Computed values

According to PBEsol, WTiK2N4 in I-4 has a me* of 0.74 m₀.
At the PBEsol level, AsTlF6 in R-3 shows a me* of 0.48 m₀.